Computed values

We ran transition-state theory on r2SCAN+rVV10 (no better than guessing on published processes) on the initial uptake of tricarbonyl(trimethylenemethane)ruthenium after the inhibitor hexafluoroacetylacetone (enol) (100 Pa; a full layer wherever it stays) on adsorbate-free TiN(100) versus a-Si3N4 with coverages of 4.3 NH2 nm⁻² and 4.3 NH nm⁻² (P_prec = 10 Pa) (remark: this method missed its lab check on sticking probabilities; first steps on ideal surfaces, not a film's selectivity; one patch of a glass that a learned potential made; the slab has a lower form; this approach missed its lab check on selectivity; uptake on Si3N4 may be too low; uptake on TiN(100) may be too low) and found that its log₁₀ of the uptake-rate ratio of TiN(100) to Si3N4 at 150 °C is -21.2, its log₁₀ of the uptake-rate ratio of TiN(100) to Si3N4 at 250 °C is -17.6 and its log₁₀ of the uptake-rate ratio of TiN(100) to Si3N4 at 350 °C is -15.1.